DFT results

At the r²SCAN level, Na3B20 [Cmmm] shows a stiffness matrix element C44 of 58.3 GPa, a stiffness matrix element C55 of 50.9 GPa and a stiffness matrix element C66 of 211 GPa.
At the r²SCAN+rVV10 level, diaboleite (Pb2Cu(OH)4Cl2) shows a stiffness matrix element C11 of 93.4 GPa, a stiffness matrix element C12 of 26.4 GPa, a stiffness matrix element C13 of 22.0 GPa, a stiffness matrix element C33 of 53.9 GPa, a stiffness matrix element C44 of 11.3 GPa and a stiffness matrix element C66 of 18.1 GPa.
At the r²SCAN level, FeRh2Al3 [P4/mmm] shows a stiffness matrix element C11 of 304 GPa, a stiffness matrix element C12 of 105 GPa, a stiffness matrix element C13 of 114 GPa, a stiffness matrix element C33 of 203 GPa, a stiffness matrix element C44 of 125 GPa and a stiffness matrix element C66 of 119 GPa.
At the r²SCAN+rVV10 level, SrAgBi2 [I4/mmm] shows a stiffness matrix element C11 of 74.3 GPa, a stiffness matrix element C12 of 34.8 GPa, a stiffness matrix element C13 of 31.4 GPa, a stiffness matrix element C33 of 42.2 GPa, a stiffness matrix element C44 of 14.9 GPa and a stiffness matrix element C66 of 29.6 GPa.
According to r²SCAN, CaZrTi2O7 [P-1] has a stiffness matrix element C24 of -3.7 GPa, a stiffness matrix element C25 of 1.9 GPa, a stiffness matrix element C26 of 3.7 GPa, a stiffness matrix element C34 of -4.7 GPa, a stiffness matrix element C35 of 2.9 GPa and a stiffness matrix element C36 of -1.6 GPa.
According to r²SCAN, Sc8SiTe3 [Pm] has a stiffness matrix element C44 of 61.0 GPa, a stiffness matrix element C55 of 47.2 GPa, a stiffness matrix element C66 of 56.7 GPa, a stiffness matrix element C15 of 0.5 GPa, a stiffness matrix element C25 of -0.1 GPa and a stiffness matrix element C35 of 2.4 GPa.
According to r²SCAN, Mg2Rh2Ga [P4/mbm] has a stiffness matrix element C11 of 209 GPa, a stiffness matrix element C12 of 137 GPa, a stiffness matrix element C13 of 64.9 GPa, a stiffness matrix element C33 of 149 GPa, a stiffness matrix element C44 of 45.5 GPa and a stiffness matrix element C66 of 81.7 GPa.
According to r²SCAN, MgPt5Al2 [I4/mmm] has a stiffness matrix element C11 of 283 GPa, a stiffness matrix element C12 of 153 GPa, a stiffness matrix element C13 of 160 GPa, a stiffness matrix element C33 of 261 GPa, a stiffness matrix element C44 of 89.6 GPa and a stiffness matrix element C66 of 109 GPa.
At the r²SCAN+rVV10 level, Tl2PbHfS4 [C2/c] shows a stiffness matrix element C44 of 35.0 GPa, a stiffness matrix element C55 of 34.4 GPa, a stiffness matrix element C66 of 21.8 GPa, a stiffness matrix element C15 of -8.0 GPa, a stiffness matrix element C25 of 10.2 GPa and a stiffness matrix element C35 of -9.8 GPa.
At the r²SCAN level, Sr4Ga2O7 [P21/c] shows a stiffness matrix element C11 of 107 GPa, a stiffness matrix element C12 of 62.4 GPa, a stiffness matrix element C13 of 47.0 GPa, a stiffness matrix element C22 of 165 GPa, a stiffness matrix element C23 of 47.3 GPa and a stiffness matrix element C33 of 110 GPa.
At the r²SCAN+rVV10 level, SrCuSbSe3 [P21/m] shows a stiffness matrix element C44 of 20.8 GPa, a stiffness matrix element C55 of 21.5 GPa, a stiffness matrix element C66 of 42.7 GPa, a stiffness matrix element C15 of -3.7 GPa, a stiffness matrix element C25 of -2.2 GPa and a stiffness matrix element C35 of -0.7 GPa.
According to r²SCAN, Sr3Pd2Si4 [C2/m] has a stiffness matrix element C11 of 102 GPa, a stiffness matrix element C12 of 47.5 GPa, a stiffness matrix element C13 of 50.0 GPa, a stiffness matrix element C22 of 137 GPa, a stiffness matrix element C23 of 54.1 GPa and a stiffness matrix element C33 of 115 GPa.
At the r²SCAN level, TiPd3Cu [Cmcm] shows a stiffness matrix element C44 of 89.7 GPa, a stiffness matrix element C55 of 110 GPa and a stiffness matrix element C66 of 84.2 GPa.
At the r²SCAN level, MnGa2SeS3 [P1] shows a stiffness matrix element C11 of 60.8 GPa, a stiffness matrix element C12 of 29.1 GPa, a stiffness matrix element C13 of 36.6 GPa, a stiffness matrix element C22 of 61.9 GPa, a stiffness matrix element C23 of 36.6 GPa and a stiffness matrix element C33 of 65.0 GPa.
According to r²SCAN, Cd2GeP4 [Pnma] has a stiffness matrix element C44 of 26.8 GPa, a stiffness matrix element C55 of 28.9 GPa and a stiffness matrix element C66 of 21.7 GPa.
According to r²SCAN+rVV10, Sn2SiS4 [P21/c] has a stiffness matrix element C44 of 15.2 GPa, a stiffness matrix element C55 of 12.8 GPa, a stiffness matrix element C66 of 14.2 GPa, a stiffness matrix element C15 of -0.7 GPa, a stiffness matrix element C25 of 0.8 GPa and a stiffness matrix element C35 of -5.9 GPa.
At the r²SCAN level, CaMgIr4 [F-43m] shows a stiffness matrix element C11 of 249 GPa, a stiffness matrix element C12 of 166 GPa and a stiffness matrix element C44 of 88.7 GPa.
According to r²SCAN, Zr3Co8Ga [R3m] has a stiffness matrix element C11 of 241 GPa, a stiffness matrix element C12 of 134 GPa, a stiffness matrix element C13 of 112 GPa, a stiffness matrix element C33 of 258 GPa, a stiffness matrix element C44 of 34.7 GPa and a stiffness matrix element C14 of -16.5 GPa.
At the r²SCAN level, Ca2AgAl7 [P-4m2] shows a stiffness matrix element C11 of 97.8 GPa, a stiffness matrix element C12 of 47.1 GPa, a stiffness matrix element C13 of 36.0 GPa, a stiffness matrix element C33 of 148 GPa, a stiffness matrix element C44 of 43.1 GPa and a stiffness matrix element C66 of 34.1 GPa.
At the r²SCAN+rVV10 level, La5InTe8 [I-4] shows a stiffness matrix element C16 of 4.0 GPa.
According to r²SCAN, CaZn3F8 [Cm] has a stiffness matrix element C44 of 22.8 GPa, a stiffness matrix element C55 of 23.6 GPa, a stiffness matrix element C66 of 22.8 GPa, a stiffness matrix element C15 of 4.1 GPa, a stiffness matrix element C25 of 10.3 GPa and a stiffness matrix element C35 of 3.3 GPa.
According to r²SCAN, silyl rubidium (RbSiH3) [P21/m] has a stiffness matrix element C44 of 5.2 GPa, a stiffness matrix element C55 of 5.8 GPa, a stiffness matrix element C66 of 12.0 GPa, a stiffness matrix element C15 of -0.2 GPa, a stiffness matrix element C25 of 0.6 GPa and a stiffness matrix element C35 of 1.3 GPa.
At the r²SCAN level, Sr2InSn [Fm-3m] shows a stiffness matrix element C11 of 38.1 GPa, a stiffness matrix element C12 of 29.6 GPa and a stiffness matrix element C44 of 29.2 GPa.
According to r²SCAN, GdAgS2 [P41212] has a stiffness matrix element C11 of 108 GPa, a stiffness matrix element C12 of 73.9 GPa, a stiffness matrix element C13 of 29.9 GPa, a stiffness matrix element C33 of 52.0 GPa, a stiffness matrix element C44 of 17.9 GPa and a stiffness matrix element C66 of 47.9 GPa.